Relaxed structures from a DFT study of interstitial Mo in Al7BN8 (Cm)

They can include metastable forms and reference structures, such as a clean host or a free molecule. Learned potentials proposed many of the starting structures, and made any amorphous part.

A periodic cell (Al105B15MoN120, charge +4), relaxed in r2SCAN with forces of up to 0.18 eV/Å left:
241
Lattice="9.7746 -9.1373 5.2844 -9.7746 -9.1373 -5.2844 4.8652 -9.1373 -10.5552" pbc="T T T"
Al 0.033 -22.836 -13.132
Al 0.037 -19.788 -13.133
N -1.9 -19.669 -13.086
N -1.845 -16.862 -13.069
Al 0.063 -16.778 -13.139
Al -4.802 -16.69 -13.131
Al 0.058 -13.711 -13.138
N 0.794 -21.314 -12.29
N 0.635 -18.286 -12.265
N -4.218 -15.197 -12.258
N 0.824 -15.243 -12.292
B -2.416 -18.212 -12.245
Al -2.384 -15.217 -12.248
N 2.967 -21.309 -10.68
N -1.905 -18.266 -10.664
N 3.01 -15.329 -10.715
N -1.918 -12.189 -10.657
Al -0.068 -12.245 -10.557
N 3.122 -24.312 -10.525
Al 0.113 -21.311 -10.528
Al 4.868 -21.318 -10.542
Al -0.011 -18.286 -10.546
N 3.132 -18.307 -10.537
Al 0.117 -15.271 -10.544
Al -4.898 -15.228 -10.549
N -1.745 -15.224 -10.516
N 3.052 -12.162 -10.521
Al 2.522 -13.859 -9.761
N 0.712 -10.707 -9.681
N 5.529 -10.618 -9.693
N 5.48 -25.906 -9.626
Al 2.482 -22.832 -9.619
N 5.494 -22.809 -9.616
N 0.602 -19.773 -9.622
Al 2.481 -19.777 -9.632
N 5.493 -19.831 -9.614
N 0.613 -16.786 -9.619
Al 2.491 -16.847 -9.637
N 5.497 -16.753 -9.617
N -4.277 -16.723 -9.626
Al -2.398 -16.722 -9.626
Al -2.436 -13.752 -9.64
N -4.292 -13.731 -9.629
N 0.659 -13.686 -9.622
N 5.43 -13.74 -9.63
Mo 2.33 -11.582 -8.548
N 3.312 -10.287 -7.984
Al 9.786 -16.688 -7.856
Al -0.002 -13.808 -7.88
Al -4.826 -13.707 -7.851
Al -0.016 -10.565 -7.862
Al 5.245 -10.564 -7.888
N 3.037 -22.933 -7.781
Al 4.954 -22.833 -7.841
N 7.938 -22.697 -7.774
N 7.944 -19.915 -7.776
Al 0.058 -19.819 -7.847
Al 4.945 -19.786 -7.842
N 3.028 -19.669 -7.783
N 3.041 -16.898 -7.802
Al 0.054 -16.778 -7.846
Al 4.957 -16.779 -7.846
N -1.857 -16.643 -7.774
N 7.903 -16.633 -7.774
N -1.867 -13.84 -7.807
N 7.883 -13.837 -7.787
Al 5.014 -13.695 -7.837
N 3.006 -13.553 -7.775
N -6.749 -10.805 -7.787
Al -4.838 -10.68 -7.849
N -1.859 -10.558 -7.819
N 3.052 -7.373 -7.788
N 0.651 -21.32 -6.985
Al 2.486 -21.307 -6.962
N 5.718 -21.31 -6.997
B 7.329 -21.324 -6.989
N 0.811 -18.288 -6.995
B 2.439 -18.315 -6.978
N 5.538 -18.28 -6.97
Al 7.367 -18.281 -6.966
B -2.454 -15.261 -6.983
Al 2.472 -15.339 -6.95
N -4.071 -15.243 -7.003
N 0.649 -15.246 -6.989
N 5.684 -15.232 -6.997
B 7.323 -15.23 -6.972
N 10.406 -15.212 -6.971
B -7.31 -12.22 -6.992
N -4.239 -12.192 -6.993
Al -2.412 -12.2 -6.989
N 0.858 -12.221 -7.039
Al 7.384 -12.185 -6.964
N 5.514 -12.146 -7.001
N -4.066 -9.144 -7.016
B -2.456 -9.122 -6.987
N 0.669 -9.121 -7.004
N 5.752 -9.055 -6.977
N 10.489 -21.293 -6.939
N 10.665 -18.238 -6.928
Al 2.491 -8.911 -6.937
B 2.338 -12.621 -6.66
Al 11.925 -19.672 -5.912
N 12.759 -18.052 -5.549
N 2.963 -18.287 -5.388
N -1.919 -15.233 -5.402
N 7.847 -15.235 -5.387
N -6.791 -12.211 -5.397
N -1.905 -9.159 -5.419
N 2.98 -6.091 -5.388
Al 4.857 -18.282 -5.263
Al -0.026 -15.245 -5.266
N 3.12 -15.246 -5.25
Al 9.744 -15.195 -5.253
N 2.957 -12.271 -5.345
Al -4.894 -12.197 -5.276
N -1.763 -12.188 -5.271
Al 4.891 -12.191 -5.264
N -6.634 -9.124 -5.272
Al -4.761 -9.137 -5.262
Al -0.011 -9.137 -5.268
N 3.137 -9.147 -5.258
N -1.736 -6.138 -5.282
Al 0.139 -6.101 -5.254
N 3.129 -21.323 -5.243
Al 4.993 -21.323 -5.247
Al 0.121 -18.294 -5.233
N 8.013 -18.29 -5.23
Al 9.834 -18.199 -5.169
Al 5.002 -15.241 -5.237
Al 0.08 -12.185 -5.2
N 8.004 -12.184 -5.244
Al 5.022 -9.129 -5.24
Al 7.329 -19.779 -4.361
Al -2.418 -16.777 -4.393
Al -2.41 -13.676 -4.371
N 0.603 -13.739 -4.359
N 5.482 -13.687 -4.352
Al 7.366 -13.673 -4.351
N -4.293 -10.691 -4.359
Al -2.413 -10.697 -4.369
N 5.481 -10.691 -4.357
Al -7.224 -10.633 -4.412
N 0.614 -10.644 -4.369
N 0.626 -7.655 -4.359
Al -7.268 -7.643 -4.361
N -4.267 -7.597 -4.358
Al -2.391 -7.612 -4.382
N 0.622 -4.557 -4.359
Al 2.503 -4.541 -4.358
N 0.608 -19.843 -4.35
Al 2.485 -19.844 -4.35
N 5.475 -19.777 -4.344
N 5.479 -16.786 -4.344
Al 7.348 -16.782 -4.349
N 0.597 -16.729 -4.349
Al 2.484 -16.748 -4.348
N 10.384 -16.693 -4.318
Al 12.263 -16.632 -4.314
Al 2.48 -13.815 -4.275
N -4.284 -13.692 -4.349
N 10.375 -13.717 -4.339
Al 7.376 -10.69 -4.35
Al 2.487 -10.627 -4.348
Al 2.507 -7.642 -4.337
Al 0.1 -16.745 -2.57
Al 4.941 -16.747 -2.564
Al 0.072 -13.687 -2.564
Al 4.962 -13.724 -2.562
Al 9.829 -13.683 -2.564
Al 0.073 -10.68 -2.57
Al 4.962 -10.658 -2.568
Al 0.082 -7.641 -2.581
Al 4.966 -7.643 -2.564
N -1.79 -4.919 -2.569
Al 0.138 -4.643 -2.59
N 7.917 -16.892 -2.519
N -1.869 -16.728 -2.537
Al 9.818 -16.716 -2.549
N 3.023 -16.633 -2.509
N 3.042 -13.849 -2.481
N 7.914 -13.593 -2.519
N -1.842 -13.528 -2.54
N -1.846 -10.796 -2.534
N 7.918 -10.796 -2.507
N 3.045 -10.552 -2.523
N 3.053 -7.764 -2.509
N -1.843 -7.564 -2.539
N 3.039 -4.463 -2.507
B -2.394 -6.22 -1.79
Al -2.323 -3.386 -1.832
N 0.63 -18.295 -1.743
Al 2.484 -18.287 -1.706
N 0.821 -15.222 -1.722
B 2.458 -15.23 -1.689
N 5.54 -15.239 -1.704
Al 7.378 -15.239 -1.708
N 10.598 -15.209 -1.722
B 12.236 -15.167 -1.706
Al -2.399 -15.074 -1.677
B -2.426 -12.155 -1.729
N 0.666 -12.185 -1.706
Al 2.507 -12.186 -1.682
N 5.708 -12.192 -1.727
B 7.339 -12.2 -1.712
Al -2.389 -9.179 -1.7
N 0.834 -9.159 -1.731
B 2.461 -9.154 -1.713
N 5.551 -9.152 -1.696
Al 7.389 -9.168 -1.663
N 0.688 -6.142 -1.711
Al 2.523 -6.121 -1.695
N 0.836 -3.099 -1.722
N 2.984 -15.23 -0.101
N 7.869 -12.219 -0.13
N 2.991 -9.154 -0.112
Al 0.019 -18.244 -0.015
Al 0.139 -15.207 0.037
Al 4.883 -15.237 0.014
N 3.156 -12.185 0.039
Al 5.03 -12.191 0.029
Al 9.769 -12.199 0.01
Al 0.143 -9.16 0.028
Al 4.886 -9.154 0.01
Al 0.044 -6.146 -0.005
N 3.128 -6.107 0.042
Al 5.003 -6.099 0.034
Al 0.166 -3.037 0.021
N 8.014 -9.166 0.088
Al 7.402 -13.791 0.864
Al 2.505 -13.67 0.924
N 5.523 -13.736 0.94
Al 2.502 -10.699 0.92
N 5.528 -10.642 0.942
N 5.486 -7.653 0.949
Al 2.505 -7.608 0.92
Al 2.49 -4.616 0.916
Al 7.412 -10.701 0.957
Al 4.965 -10.678 2.671
Al 9.864 -10.724 2.709
N 7.984 -10.909 2.782
B 7.288 -8.521 3.69

A periodic cell (Al105B15MoN120, charge +2, atomic moments summing to 1.7 μB), relaxed in r2SCAN with forces of up to 0.16 eV/Å left:
241
Lattice="9.7746 -9.1373 5.2844 -9.7746 -9.1373 -5.2844 4.8652 -9.1373 -10.5552" pbc="T T T"
Al 0.051 -19.743 -13.133
N -1.866 -19.536 -13.082
N -1.873 -16.852 -13.078
Al 0.047 -16.752 -13.129
Al -4.842 -16.743 -13.131
Al 0.048 -13.713 -13.129
N 0.853 -21.238 -12.252
N 0.646 -18.253 -12.261
B -2.446 -18.226 -12.301
N -4.254 -15.238 -12.27
Al -2.419 -15.238 -12.252
N 0.807 -15.233 -12.283
N 2.98 -21.307 -10.66
N -1.93 -18.276 -10.673
N 2.962 -15.233 -10.66
N -1.922 -12.202 -10.677
Al -0.037 -18.273 -10.553
Al -4.912 -15.238 -10.557
Al -0.027 -12.2 -10.552
N 3.093 -24.374 -10.527
Al 0.12 -21.311 -10.516
Al 4.872 -21.325 -10.544
N 3.115 -18.274 -10.526
N -1.778 -15.237 -10.533
Al 0.09 -15.232 -10.536
Al 4.858 -15.236 -10.547
N 3.113 -12.195 -10.523
Al 4.864 -9.146 -10.547
Al 2.427 -16.789 -9.668
N 5.467 -25.92 -9.628
Al 2.5 -22.866 -9.628
N 5.47 -22.828 -9.627
N 0.588 -19.765 -9.624
Al 2.47 -19.759 -9.633
N 5.49 -19.823 -9.627
N 0.567 -16.778 -9.64
N -4.29 -16.734 -9.643
Al -2.412 -16.725 -9.643
N 5.48 -16.74 -9.621
Al -2.412 -13.752 -9.641
N -4.289 -13.741 -9.644
N 0.58 -13.692 -9.634
Al 2.446 -13.681 -9.65
N 5.504 -13.728 -9.622
N 0.585 -10.7 -9.629
Al 2.469 -10.706 -9.636
N 5.488 -10.646 -9.629
N 8.203 -13.191 -8.147
N 8.039 -17.077 -7.966
Al 9.847 -19.854 -7.854
Al 4.927 -19.822 -7.859
Al 4.764 -16.876 -7.918
Al 0.048 -16.749 -7.857
Al -4.82 -13.701 -7.87
Al 0.048 -13.727 -7.856
Al 4.86 -13.659 -7.875
Al -4.827 -10.671 -7.867
Al 4.925 -10.662 -7.859
N 3.022 -22.977 -7.789
Al 4.933 -22.871 -7.847
N 7.902 -22.758 -7.792
N 7.928 -20.084 -7.816
Al 0.048 -19.82 -7.845
N 3.019 -19.678 -7.792
N 2.924 -16.915 -7.813
N -1.865 -16.636 -7.803
N -1.863 -13.841 -7.802
N 2.981 -13.572 -7.804
N -6.746 -10.771 -7.834
N 3.019 -10.795 -7.795
Al 0.06 -10.658 -7.846
N -1.853 -10.539 -7.793
N 3.021 -7.498 -7.785
B 7.826 -14.291 -7.54
B 7.336 -21.396 -7.019
N 0.646 -21.322 -6.978
Al 2.483 -21.331 -6.973
N 5.689 -21.34 -7.013
N 10.422 -21.348 -6.976
Al 7.377 -18.564 -6.985
N 0.784 -18.29 -7.004
B 2.392 -18.291 -6.997
N 5.543 -18.274 -6.991
N 10.597 -18.319 -6.991
N 5.299 -15.289 -6.982
N -4.073 -15.239 -7.036
B -2.438 -15.245 -7.017
N 0.636 -15.237 -6.999
Al 2.467 -15.234 -6.979
N 10.331 -15.219 -6.995
N -4.23 -12.181 -7.021
Al -2.393 -12.19 -6.992
N 0.801 -12.191 -7.012
B 2.416 -12.19 -7
N 5.541 -12.194 -6.997
B -7.314 -12.148 -7.039
N 0.655 -9.159 -6.97
N -4.074 -9.145 -7.003
Al 2.492 -9.148 -6.969
N 5.682 -9.135 -7.014
Al 7.352 -11.933 -6.946
B -2.43 -9.15 -6.93
Mo 7.132 -15.894 -6.657
N -6.778 -12.12 -5.504
N 2.954 -18.273 -5.401
N 12.742 -18.296 -5.383
N -1.894 -15.252 -5.426
N 2.956 -12.199 -5.398
N -1.918 -9.157 -5.357
N 2.964 -6.1 -5.397
N 3.126 -21.325 -5.253
Al 5.001 -21.335 -5.255
Al 0.096 -18.297 -5.253
Al 4.846 -18.292 -5.265
N 7.989 -18.266 -5.256
Al -0.008 -15.244 -5.283
Al -4.872 -12.173 -5.308
N -1.749 -12.167 -5.27
Al 0.116 -12.175 -5.259
Al 4.852 -12.19 -5.271
N 8.004 -12.202 -5.255
N -6.641 -9.12 -5.268
Al -0.014 -9.147 -5.258
Al 5.005 -9.142 -5.253
Al 9.901 -18.29 -5.24
N 3.002 -15.237 -5.212
Al 9.832 -15.232 -5.186
Al -4.766 -9.137 -5.248
N 3.13 -9.149 -5.249
N -1.758 -6.095 -5.226
Al 0.119 -6.097 -5.239
Al 4.817 -15.229 -5.13
N 7.946 -15.298 -4.962
N 0.596 -19.833 -4.353
Al 2.472 -19.838 -4.377
N 5.494 -19.775 -4.362
Al -2.367 -16.793 -4.388
N -4.193 -13.68 -4.438
Al -2.325 -13.691 -4.43
N 5.491 -10.702 -4.36
Al -7.273 -10.602 -4.387
Al 2.484 -10.634 -4.368
Al 2.487 -7.656 -4.367
Al -7.289 -7.64 -4.368
Al 2.487 -4.544 -4.367
Al 7.371 -19.806 -4.341
Al 2.422 -16.75 -4.341
N 5.487 -16.782 -4.345
N 10.395 -16.761 -4.324
N 0.559 -16.748 -4.345
Al 12.274 -16.744 -4.339
N 0.552 -13.73 -4.346
Al 2.422 -13.724 -4.339
N 5.467 -13.694 -4.344
N 10.395 -13.708 -4.329
Al 7.348 -13.637 -4.26
N -4.286 -10.693 -4.349
Al -2.398 -10.706 -4.347
Al 7.37 -10.683 -4.337
N 0.609 -10.642 -4.349
N -4.279 -7.592 -4.35
Al -2.397 -7.587 -4.343
N 0.606 -7.647 -4.349
N 0.606 -4.55 -4.348
Al 7.364 -16.908 -4.125
Al 0.043 -16.772 -2.565
Al 0.03 -13.705 -2.566
Al -4.477 -13.6 -2.645
Al 0.078 -10.677 -2.577
Al 4.946 -10.662 -2.579
Al 0.075 -7.607 -2.572
Al 4.953 -7.638 -2.586
Al 0.076 -4.588 -2.572
N -1.88 -16.887 -2.516
Al 4.922 -16.752 -2.54
Al 9.863 -16.781 -2.533
N 3.018 -16.632 -2.519
N 3.017 -13.842 -2.517
Al 4.93 -13.717 -2.549
Al 9.838 -13.694 -2.548
N -1.909 -13.598 -2.528
N 7.914 -13.562 -2.458
N -1.836 -10.786 -2.503
N 7.912 -10.798 -2.507
N 3.028 -10.557 -2.531
N 3.037 -7.752 -2.524
N -1.84 -7.488 -2.507
N -1.841 -4.705 -2.507
N 3.037 -4.45 -2.527
N 7.939 -16.927 -2.383
N 0.645 -18.281 -1.71
Al 2.485 -18.278 -1.705
Al -2.399 -15.254 -1.692
N 0.797 -15.235 -1.732
B 2.435 -15.23 -1.711
N 5.535 -15.236 -1.706
Al 7.378 -15.227 -1.654
N 10.58 -15.233 -1.717
B 12.215 -15.235 -1.699
N 0.642 -12.197 -1.713
Al 2.484 -12.197 -1.705
N 5.696 -12.19 -1.723
B 7.333 -12.192 -1.682
B -2.41 -12.107 -1.679
B 2.457 -9.166 -1.735
N 5.538 -9.151 -1.727
Al -2.381 -9.128 -1.699
N 0.821 -9.146 -1.738
Al 7.375 -9.146 -1.701
B -2.431 -6.093 -1.717
N 0.669 -6.097 -1.698
Al 2.511 -6.107 -1.722
Al -2.381 -3.065 -1.697
N 0.817 -3.046 -1.738
N 2.985 -9.176 -0.171
N 2.971 -15.236 -0.125
N 7.853 -12.188 -0.093
Al 0.117 -15.237 0.027
Al 4.873 -15.235 0.017
N 3.13 -12.212 0.014
Al 5.007 -12.197 0.03
Al 9.754 -12.194 0.02
Al 0.124 -9.153 0.009
Al 4.888 -9.153 -0.013
N 8.006 -9.159 0.024
N 3.149 -6.094 0.041
Al 5.047 -6.099 0.006
Al 0.114 -3.037 0.015
Al 2.485 -4.507 0.693
Al 2.497 -7.652 0.829
Al 2.488 -13.693 0.916
N 5.493 -13.74 0.934
Al 7.375 -13.743 0.94
Al 2.505 -10.723 0.891
N 5.488 -10.643 0.926
Al 7.372 -10.638 0.926
N 5.532 -7.649 0.887
Al 9.838 -10.655 2.706
Al 5.067 -7.685 2.66
N 7.923 -10.548 2.773
B 7.35 -9.184 3.583

A periodic cell (Al105B15MoN120), relaxed in r2SCAN with forces of up to 0.22 eV/Å left:
241
Lattice="9.7746 -9.1373 5.2844 -9.7746 -9.1373 -5.2844 4.8652 -9.1373 -10.5552" pbc="T T T"
Al 0.033 -22.854 -13.125
Al 0.032 -19.782 -13.123
N -1.886 -19.676 -13.081
N -1.847 -16.865 -13.069
Al 0.063 -16.756 -13.136
Al -4.847 -16.716 -13.127
Al 0.059 -13.687 -13.131
N 0.791 -21.317 -12.29
N 0.638 -18.272 -12.27
N -4.236 -15.209 -12.268
Al -2.397 -15.219 -12.259
N 0.806 -15.225 -12.295
B -2.424 -18.222 -12.247
N 2.957 -21.315 -10.676
N -1.89 -18.258 -10.666
N 2.967 -15.243 -10.735
N -1.919 -12.178 -10.662
Al -4.917 -15.217 -10.558
N 3.112 -24.351 -10.534
Al 0.106 -21.317 -10.531
Al 4.858 -21.319 -10.544
Al -0.003 -18.265 -10.549
N 3.113 -18.28 -10.537
N -1.76 -15.223 -10.533
Al 0.119 -15.228 -10.539
Al -0.017 -12.177 -10.539
N 3.144 -12.164 -10.545
Al 2.477 -10.59 -9.819
Al 2.492 -16.785 -9.652
Al -2.444 -13.739 -9.668
Al 2.496 -13.701 -9.704
N 5.532 -13.726 -9.672
N 5.582 -10.641 -9.701
N 5.462 -25.922 -9.618
Al 2.474 -22.863 -9.638
N 5.478 -22.816 -9.626
N 0.595 -19.77 -9.631
Al 2.476 -19.767 -9.64
N 5.476 -19.821 -9.627
N 0.612 -16.768 -9.629
N -4.287 -16.71 -9.633
Al -2.405 -16.713 -9.643
N 5.464 -16.721 -9.629
N -4.308 -13.721 -9.646
N 0.601 -13.682 -9.613
N 0.611 -10.663 -9.64
N 3.354 -9.95 -8.249
N 3.163 -14.029 -7.986
Al 0.054 -19.816 -7.852
Al 0.044 -16.774 -7.86
Al 9.82 -16.737 -7.856
Al -0.102 -13.83 -7.887
Al -4.817 -13.69 -7.86
Al 5.02 -13.743 -7.902
Al -4.816 -10.671 -7.858
Al 0.043 -10.64 -7.856
Al 5.15 -10.557 -7.92
N 3.025 -22.916 -7.798
Al 4.94 -22.838 -7.847
N 7.916 -22.709 -7.784
N 7.914 -19.923 -7.786
Al 4.941 -19.791 -7.847
Al 9.832 -19.805 -7.85
N 3.025 -19.693 -7.796
N 3.029 -17.003 -7.796
Al 4.949 -16.779 -7.848
N -1.87 -16.638 -7.803
N 7.907 -16.626 -7.792
N -1.96 -13.886 -7.82
N 7.895 -13.827 -7.794
N -6.733 -10.784 -7.802
N -1.882 -10.495 -7.805
N 3.011 -7.303 -7.773
B 2.869 -11.105 -7.621
N 0.641 -21.318 -6.988
Al 2.479 -21.31 -6.97
N 5.702 -21.314 -7.003
B 7.33 -21.314 -6.985
N 10.423 -21.315 -6.973
N 0.805 -18.291 -7.015
B 2.455 -18.317 -7.02
N 5.538 -18.284 -6.983
Al 7.376 -18.277 -6.973
N 10.567 -18.263 -7.022
Al 2.481 -15.432 -6.981
N 0.637 -15.259 -6.987
N -4.103 -15.239 -7.01
B -2.489 -15.233 -7.01
N 5.722 -15.249 -6.999
B 7.331 -15.249 -6.979
N 10.406 -15.228 -6.986
N 0.316 -12.265 -6.972
B -7.307 -12.186 -7.016
N -4.216 -12.181 -7.005
Al -2.364 -12.178 -6.984
N 5.49 -12.165 -6.998
Al 7.363 -12.188 -6.971
N -4.079 -9.132 -7.016
B -2.454 -9.143 -7.014
N 0.652 -9.119 -6.999
N 5.764 -9.073 -6.978
Al 2.477 -8.899 -6.966
Mo 2.303 -12.592 -6.804
N 12.741 -18.211 -5.533
N 2.972 -18.285 -5.392
N -1.935 -15.222 -5.406
N 7.867 -15.231 -5.389
N -6.753 -12.193 -5.43
N -1.924 -9.143 -5.397
N 2.964 -6.07 -5.381
Al 4.99 -21.311 -5.255
Al 0.119 -18.281 -5.258
Al 4.869 -18.278 -5.27
Al 9.876 -18.255 -5.26
Al -0.036 -15.243 -5.269
Al 9.761 -15.229 -5.266
Al -4.867 -12.186 -5.291
N -6.625 -9.118 -5.266
Al -4.76 -9.119 -5.262
Al -0.026 -9.143 -5.281
N 3.13 -9.123 -5.256
Al 0.125 -6.087 -5.258
N 3.12 -21.313 -5.25
N 8.005 -18.266 -5.248
N 3.107 -15.232 -5.245
Al 5.004 -15.224 -5.249
N -1.884 -12.184 -5.199
Al 4.917 -12.164 -5.213
N 8 -12.178 -5.248
Al 5.015 -9.121 -5.247
Al -0.053 -12.206 -5.149
N 3.06 -12.235 -4.949
N 0.607 -19.823 -4.36
Al 2.487 -19.829 -4.357
N 5.485 -19.771 -4.354
Al 7.36 -19.754 -4.358
Al -2.407 -16.781 -4.384
N 5.481 -16.775 -4.352
Al 7.364 -16.777 -4.359
N 0.608 -16.731 -4.358
Al 12.267 -16.71 -4.36
Al 7.384 -13.68 -4.354
Al 7.391 -10.674 -4.355
Al -7.205 -10.64 -4.412
N 0.583 -10.648 -4.356
N -4.268 -7.584 -4.355
Al -2.392 -7.581 -4.373
N 0.607 -7.647 -4.364
N 0.606 -4.54 -4.359
Al 2.486 -4.526 -4.358
Al 2.488 -16.746 -4.347
N 10.385 -16.724 -4.349
N 0.577 -13.752 -4.325
N -4.316 -13.696 -4.349
Al -2.451 -13.696 -4.341
N 5.512 -13.694 -4.339
N 10.365 -13.726 -4.348
N -4.318 -10.672 -4.349
Al -2.448 -10.67 -4.342
N 5.519 -10.65 -4.339
Al 2.475 -10.59 -4.3
Al -7.287 -7.658 -4.35
Al 2.489 -7.624 -4.348
Al 2.464 -13.827 -4.192
N -1.852 -16.846 -2.562
Al 0.065 -16.761 -2.58
Al 4.95 -16.739 -2.569
Al 9.819 -16.743 -2.579
Al 4.959 -13.724 -2.559
Al 9.826 -13.684 -2.568
Al 0.056 -10.668 -2.565
Al 4.946 -10.64 -2.567
Al 0.068 -7.605 -2.583
Al 4.94 -7.628 -2.572
Al 0.073 -4.578 -2.586
N 7.91 -16.865 -2.52
N 3.037 -16.628 -2.509
Al 0.04 -13.704 -2.542
N -1.869 -13.578 -2.511
N 7.912 -13.576 -2.512
N -1.86 -10.784 -2.516
N 7.916 -10.786 -2.513
N 3.023 -10.498 -2.468
N 3.03 -7.737 -2.513
N -1.848 -7.498 -2.535
N -1.843 -4.691 -2.534
N 3.039 -4.441 -2.519
N 3.036 -13.881 -2.414
N 0.832 -3.046 -1.754
N 0.662 -18.271 -1.728
Al 2.5 -18.274 -1.7
Al -2.394 -15.228 -1.703
N 0.812 -15.235 -1.715
B 2.457 -15.23 -1.665
N 5.54 -15.233 -1.696
Al 7.38 -15.226 -1.693
N 10.568 -15.207 -1.732
B 12.224 -15.17 -1.738
B -2.442 -12.181 -1.71
N 0.65 -12.184 -1.709
Al 2.493 -12.178 -1.677
N 5.691 -12.179 -1.73
B 7.331 -12.182 -1.716
Al -2.387 -9.136 -1.706
N 0.811 -9.136 -1.729
B 2.45 -9.142 -1.696
N 5.532 -9.134 -1.702
Al 7.371 -9.143 -1.699
B -2.421 -6.102 -1.729
N 0.659 -6.093 -1.728
Al 2.497 -6.088 -1.703
Al -2.371 -3.043 -1.727
N 2.972 -15.243 -0.078
N 7.856 -12.182 -0.124
N 2.967 -9.131 -0.096
Al 0.004 -18.28 -0.009
Al 0.122 -15.23 0.037
Al 4.875 -15.23 0.019
N 8.022 -15.228 0.029
N 3.131 -12.181 0.045
Al 5.008 -12.182 0.032
Al 9.757 -12.182 0.01
Al 0.124 -9.136 0.026
Al 4.868 -9.137 0.012
N 8.016 -9.134 0.02
Al 0.005 -6.085 -0.011
N 3.127 -6.102 0.022
Al 4.992 -6.104 0.027
Al 0.169 -3.041 0.005
Al 2.495 -13.675 0.932
N 5.498 -13.728 0.929
Al 7.38 -13.737 0.912
Al 2.493 -10.69 0.93
N 5.495 -10.634 0.924
Al 7.377 -10.627 0.907
Al 2.484 -7.577 0.923
N 5.49 -7.641 0.923
Al 2.533 -4.592 0.894
Al 9.846 -10.647 2.698
N 7.929 -10.535 2.734
B 7.354 -9.091 3.53
